compound	system	functional	remark	result
an adlayer of atomic O on Cu(111)	0.9 nm² cell	optB88-vdW//rev-vdW-DF2	the surface itself rearranges; at best metastable in rev-vdW-DF2; lies above a mixture of thinner and denser layers in rev-vdW-DF2; may be far too high, as forms that rebuild the surface were set aside	adsorbate formation energy averaged over the layer, 11.1 nm⁻², with the chemical potential set by O2(g) -1.20 eV
NH2 adlayer on the Si/Ti-terminated C54-TiSi2(131) surface (a < b < c)	in-plane cell area 1.11 nm²	optB88-vdW//rev-vdW-DF2	not checked against measurements; the surface itself rearranges	E_form per adsorbate (mean, 11.8 nm⁻², reference states NH3(g), H2(g)) -0.54 eV